DFT results

Compound, System, Functional, Remark, Substitution energy E_sub [eV]
chalcopyrite cadmium germanium arsenide, "W_Ge, 1 in 8", HSE06, doubtful: it includes the strain energy of another functional's geometry, 2.2